Simulation summary

Task: estimate the rev-vdW-DF2 result for SiH3CH3 on the Ni/Si-terminated (111) facet of NiSi after preadsorption of 1.9 Cp rings per nm² (in-plane cell area 1.54 nm²) (remark: this method missed its lab check on clean surfaces; an adsorbed state may be short-lived; the clean surface's cell may differ in width).
Answer: adsorption energy penalty vs. the clean surface (positive = weaker binding) 0.01 eV

Task: estimate the DFT-r2SCAN result for a Ga atom (neighbours O at 1.83, 1.90 and 1.94 Å; nearest metal In at 2.66 Å; 3.15 Å from the defect) with the most spin in its sphere at an O vacancy holding one H (charge 0; as H on metal; the missing O was bonded to 3 In; nearest metals In at 1.9 Å, In at 2.3 Å, In at 2.8 Å, In at 3.1 Å and Ga at 3.1 Å) in a-InGaZnO (In:Ga:Zn = 4:1:1) (remark: a learned potential made the glass; the structure isn't a minimum in HSE06; this form is never the stable one in HSE06).
Answer: site-projected s spin magnetisation (PAW sphere) 0.052 electrons, p contribution to the atom's net spin in its projector augmented-wave (PAW) sphere 0.068 electrons and d-projected spin population within the atomic PAW sphere 0.024 electrons

Q: What does r2SCAN+rVV10 give for the reaction AsH3(g) → AsH2* + H* (dissociative adsorption; AsH2 goes to the Ga adatom and H to the N rest atom) at an adatom and the nearest rest atom (bare Ga and bare N) on clean Ga-adatom GaN(000-1)-(2×2) surface (A = 1.05 nm² per surface cell) (remark: this method missed its lab check on barriers; no saddle was found; the barrier from the intact adsorbed state is unknown)?
A: The Ea (relative to the path's starting point) is 0.00 eV.

Task: estimate the PBEsol ΔSCF on r2SCAN+rVV10 geometries result for a surface Pt atom (bonded to 9 Pt, and to Si of the adsorbate; 0.2 Å above the adsorbate-free surface's top heavy atom; one of 4 alike) beside reacted Si2Cl6 (split into Cl3Si (on Pt), Cl2Si (on Pt) and Cl (on Pt)) on bare Pt(111) surface (adsorbed at a surface density of 0.94 × 10¹⁴ per cm²) (remark: its lab check passed, but had no case like this; other products may be lower).
Answer: Pt 4f7/2 binding energy (referenced to the Fermi level, calibrated to one measured line) 71.36 eV and Pt 4f7/2 binding energy shift relative to the substrate peak 0.30 eV

Q: What does HSE06-D3(BJ)//r2SCAN+rVV10 give for the etch step (*O)2SiF2 + COF2(g) → (*O)SiF3 + *OCOF (COF2 breaking the Si-O back bond; once the site has reacted with 1 HF) on amorphous SiO2 with an areal fluorine density of 4.1 atoms/nm² (central Si with r(Si–F) = 1.56, 1.57 Å and r(Si–O) = 1.60, 1.60 Å before reaction, scissile bond 1.60 Å, A_cell = 1.45 nm²) (remark: one edge is a state of the slab's back; one patch of a glass that a learned potential made; one site of one small amorphous model; the surface is metastable, as it has a lower form)?
A: The computed E_gap (thin slab, incl. surface states, before reaction) is 7.67 eV, the vacuum-referenced highest occupied eigenvalue of the slab prior to the step is -9.83 eV, the LUMO level of the slab before the etch step (E_vac = 0) is -2.16 eV, the computed transition-state bandgap of the thin slab with surface states is 7.52 eV and the computed Eg of the thin slab with adsorbed products, surface states included is 7.41 eV.

Q: What does HSE06 on r2SCAN geometries give for a Zn atom (with a share of the trapped electrons; neighbours O at 1.99, 2.03 and 2.07 Å; nearest metal Ga at 2.49 Å; 1.48 Å from the defect) at an O vacancy with one H 3.6 Å away (charge -1; as H on metal; the missing O was bonded to 3 In and 1 Ga; the metals nearest to the vacant site are Zn at 1.5 Å, Ga at 1.6 Å, In at 2.5 Å, Zn at 2.8 Å and Zn at 3.5 Å) in a-InGaZnO (In:Ga:Zn = 3:1:2) (remark: such values missed their lab check; a learned potential made the glass; it may ionize in a larger cell; metals trap two of the electrons, and in HSE06 such forms are almost never as stable as charge +1)?
A: The ⁶⁷Zn NQCC (C_Q) is -13.7 MHz and the electric field gradient asymmetry parameter is 0.34.

Task: estimate the harmonic transition-state theory on r2SCAN+rVV10//rev-vdW-DF2 result for the reaction Ru(C6H6)(chd)* → Ru(cyclo[CCHCHCHCHCH])(chd)* + H* on Ru(10-15) precovered with 5.9 O per nm² (1.69 nm² cell, chd: 1,3-cyclohexadiene) (remark: the same calculation in rev-vdW-DF2 missed its lab check on clean surfaces' barriers; the layer rearranges into a higher form than its reference, and a lower one may exist; an adsorbate's ring lies on the surface, and has nearly left its metal; the search may have missed a lower arrangement of the layer; may be too fast, as any rise to the separated fragments isn't counted).
Answer: log10 of the forward rate constant in s⁻¹ at 200 °C 8.2, log10 of the forward rate constant in s⁻¹ at 300 °C 9.0 and log10 of the forward rate constant in s⁻¹ at 400 °C 9.6

Q: What does r2SCAN+rVV10 give for fluorinated monoclinic ZrO2(001), with 7.5 bridging F per nm², after replacing 1.9 O per nm² by 2 F each (1.07 nm² cell) (remark: a rebuilt layer, which a real surface needn't reach)?
A: The no. of broken back bonds (whole cell) is 2.

Task: estimate the transition-state theory with Eckart tunneling on PBE0-D3(BJ)//ωB97X-D3(BJ) result for the vapor-phase ligand metathesis of Sn(C2H5)2(CH3)2 with Zn(C2H5)2 giving Sn(C2H5)3(CH3) and Zn(C2H5)(CH3) (remark: not checked against measurements).
Answer: log10 of the high-pressure-limit rate constant (cm³ molecule⁻¹ s⁻¹) at 100 °C -34.8, log10 of the high-pressure-limit rate constant (cm³ molecule⁻¹ s⁻¹) at 200 °C -31.0, log10 of the high-pressure-limit rate constant (cm³ molecule⁻¹ s⁻¹) at 300 °C -28.5 and log10 of the high-pressure-limit rate constant (cm³ molecule⁻¹ s⁻¹) at 400 °C -26.6

Task: estimate the PBEsol on r2SCAN geometries result for Ti on Zr's site in amorphous Cu50Zr50 (mean over sites) (remark: not checked against measurements; a learned potential made the glass; only 1 site gave a value; sites were chosen for an easy hop of the host's atom).
Answer: dopant–vacancy pair binding energy, adjacent Zr vacancy, positive if attractive -0.28 eV

Q: What does harmonic transition-state theory on rev-vdW-DF2 give for SiH3SiHSiH3* decomposition to SiH3SiH* and SiH3* over the Si-terminated (210) facet of HfSi (lattice parameters ordered b < c < a) (remark: this method missed its lab check on barriers; an adsorbate has partly split)?
A: The lg(k_rev/s⁻¹) at 300 °C, site-normalised, unit coverages is 8.1.

Task: estimate the r2SCAN molecular dynamics result for the recoil ejection of Ga from the surface of GaAs(100)-(2×2), ending in As-S pairs (one trajectory following a 9.38 eV push of Ga directly away from the surface along its normal, 3 Ga-As and 1 Ga-S bonds holding it, 1.50 Å beneath the uppermost atom, 1.28 nm² cell at 0 K).
Answer: Ga restoring force (t = 224.17 fs) 0.18 eV/Å